{"formula": "tetragonal Zr₅Au₃", "sg": "#123", "xc": "LDA", "formation energy [eV per atom]": -0.5}
{"formula": "Ba2As2O7", "sg": "C2/m", "xc": "GGA-PBEsol", "formation energy [eV per atom]": -2.1}
{"formula": "Na3SbO4", "sg": "P-43n", "xc": "LDA", "remark": "doubtful: it includes the strain energy of another functional's geometry", "formation energy [eV per atom]": -1.7, "measured": "Na3SbO4 (phase not stated): formation enthalpy -346.4 kcal/mol"}
{"formula": "rhombohedral MgZrO₃ (magnesium zirconium trioxide)", "sg": "#148", "xc": "r²SCAN", "formation energy [eV per atom]": -3.4}
{"formula": "rhombohedral HfTa₂CrC₃", "sg": "#160", "xc": "PET-OMat-S (machine-learned potential)", "formation energy [eV per atom]": -0.6}
{"formula": "α-PbO2-type stannic oxide", "xc": "vdW-DF-cx", "remark": "doubtful: it includes the strain energy of another functional's geometry", "formation energy [eV per atom]": -1.9, "measured": "SnO2 (rutile, P42/mnm): formation enthalpy -138.8 kcal/mol, or -2.006 eV/atom"}
{"formula": "BaCaHgAs2", "sg": "Cmc21", "xc": "r²SCAN", "formation energy [eV per atom]": -1.1}
{"formula": "monoclinic Cs₃RhF₆", "sg": "#12", "xc": "HSE", "formation energy [eV per atom]": -2.5}
{"formula": "CaBi2S4", "sg": "R-3m", "xc": "vdW-DF-cx", "remark": "doubtful: it includes the strain energy of another functional's geometry", "formation energy [eV per atom]": -1.0}
{"formula": "monoclinic HfNiSi₃", "sg": "#10", "xc": "OFR2", "remark": "doubtful: it includes the strain energy of another functional's geometry", "formation energy [eV per atom]": -0.5}
{"formula": "trigonal VRu₂TiN₄", "sg": "#156", "xc": "r²SCAN", "remark": "doubtful", "formation energy [eV per atom]": -0.5}
{"formula": "monoclinic C₆H₄ClNO", "sg": "#4", "xc": "r2SCAN+D3(BJ)", "formation energy [eV per atom]": 0.0}
{"formula": "monoclinic LuSc₂InN₄", "sg": "#10", "xc": "MACE-MPA-0 (machine-learned potential)", "formation energy [eV per atom]": -1.4}
{"formula": "monoclinic Cd₂HgZnTe₄", "sg": "#8", "xc": "GGA-PBEsol", "formation energy [eV per atom]": -0.3}
{"formula": "B2 CuSc", "sg": "Pm-3m", "xc": "MACE-MPA-0 (machine-learned potential)", "formation energy [eV per atom]": -0.3}
{"formula": "orthorhombic Lu₃FeO₆", "sg": "#36", "xc": "r²SCAN", "formation energy [eV per atom]": -3.3}
{"formula": "tetragonal Ti₃GeSi₅", "sg": "#107", "xc": "GGA-PBEsol", "formation energy [eV per atom]": -0.4}
{"formula": "ZrSe3", "sg": "Cmcm", "xc": "HSE06+D3(BJ)", "remark": "doubtful: it includes the strain energy of another functional's geometry", "formation energy [eV per atom]": -1.2}
{"formula": "trigonal MgCd₃S₃Te", "sg": "#156", "xc": "LDA", "remark": "doubtful: it includes the strain energy of another functional's geometry", "formation energy [eV per atom]": -0.8}
{"formula": "cubic ScNiZnAl", "sg": "#216", "xc": "LDA", "formation energy [eV per atom]": -0.5}
{"formula": "Sr2Co2In", "sg": "Immm", "case": "spins ferromagnetic", "xc": "GGA-PBEsol", "formation energy [eV per atom]": 0.1}
{"formula": "Mg3SiO", "sg": "Pm-3m", "xc": "MACE-MPA-0 (machine-learned potential)", "formation energy [eV per atom]": -1.0}
{"formula": "orthorhombic Cu₂GeS₂Te", "sg": "#44", "xc": "PET-OMAD-S (machine-learned potential)", "formation energy [eV per atom]": -0.3}
{"formula": "NiAs-type magnesium sulphide", "xc": "r²SCAN", "formation energy [eV per atom]": -1.7, "measured": "MgS (Fm-3m): formation enthalpy -346 kJ/mol (298.15 K)"}